r²SCAN run on La3Cu8Zn (P3m1) finished: 3d orbital population per Zn atom (occupied states) = 10, centre of gravity of the occupied Zn 3d states with respect to the Fermi energy = -7.36 eV
r²SCAN run on NdBi2O4Br (P4/mmm) finished: 2p orbital population per O atom (occupied states) = 5.0, centroid of the occupied O 2p PDOS (E_VBM = 0) = -2.16 eV, 4p orbital population per Br atom (occupied states) = 5.6, centroid of the occupied Br 4p PDOS (E_VBM = 0) = -1.53 eV
r²SCAN run on HfTa5Mn4 (P4/mmm) finished: 5d orbital population per Hf atom (occupied states) = 3.2, centre of gravity of the occupied Hf 5d states with respect to the Fermi energy = -1.74 eV, 5d orbital population per Ta atom (occupied states) = 4.0, centre of gravity of the occupied Ta 5d states with respect to the Fermi energy = -2.61 eV, 3d orbital population per Mn atom (occupied states) = 6.0, centre of gravity of the occupied Mn 3d states with respect to the Fermi energy = -1.90 eV
r²SCAN run on Ba2Pt8Ge (Amm2) finished: 5p orbital population per Ba atom (occupied states) = 6.0, centre of gravity of the occupied Ba 5p states with respect to the Fermi energy = -12.58 eV, 5d orbital population per Pt atom (occupied states) = 9.1, centre of gravity of the occupied Pt 5d states with respect to the Fermi energy = -2.86 eV, 4s orbital population per Ge atom (occupied states) = 1.5, centre of gravity of the occupied Ge 4s states with respect to the Fermi energy = -9.29 eV
r²SCAN run on Y6Ru5In (Cmmm) finished: 5p orbital population per In atom (occupied states) = 2.2, centre of gravity of the occupied In 5p states with respect to the Fermi energy = -2.14 eV
r²SCAN run on Ba4SnP (C2/c) finished: 3p orbital population per P atom (occupied states) = 5.0, centre of gravity of the occupied P 3p states with respect to the Fermi energy = -1.89 eV
r2SCAN+rVV10 run on USn4Se7 (Cm) finished: 4p orbital population per Se atom (occupied states) = 4.4, centre of gravity of the occupied Se 4p states with respect to the Fermi energy = -2.98 eV
r²SCAN run on RaEuSi4N7 (P6_3mc) finished: 2p orbital population per N atom (occupied states) = 4.5, centroid of the occupied N 2p PDOS (E_VBM = 0) = -3.17 eV
r²SCAN run on Sr3IrO6 (R-3) finished: 5d orbital population per Ir atom (occupied states) = 6.0, centroid of the occupied Ir 5d PDOS (E_VBM = 0) = -4.89 eV, 2p orbital population per O atom (occupied states) = 5.1, centroid of the occupied O 2p PDOS (E_VBM = 0) = -2.38 eV
r²SCAN run on Y5PtCu2 (I4/mcm) finished: 4d orbital population per Y atom (occupied states) = 2.1, centre of gravity of the occupied Y 4d states with respect to the Fermi energy = -1.71 eV, 5d orbital population per Pt atom (occupied states) = 9.0, centre of gravity of the occupied Pt 5d states with respect to the Fermi energy = -3.66 eV, 3d orbital population per Cu atom (occupied states) = 9.7, centre of gravity of the occupied Cu 3d states with respect to the Fermi energy = -3.29 eV
r2SCAN+rVV10 run on Sr3NiP2 (Pnma) finished: 3d orbital population per Ni atom (occupied states) = 9.1, centroid of the occupied Ni 3d PDOS (E_VBM = 0) = -1.42 eV, 3p orbital population per P atom (occupied states) = 4.7, centroid of the occupied P 3p PDOS (E_VBM = 0) = -2.72 eV
r²SCAN run on Gd2Pd2O5 (P4_2/m) finished: 5d orbital population per Gd atom (occupied states) = 1.2, centroid of the occupied Gd 5d PDOS (E_VBM = 0) = -3.69 eV, 4f orbital population per Gd atom (occupied states) = 7.1, centroid of the occupied Gd 4f PDOS (E_VBM = 0) = -3.46 eV, 4d orbital population per Pd atom (occupied states) = 8.6, centroid of the occupied Pd 4d PDOS (E_VBM = 0) = -2.38 eV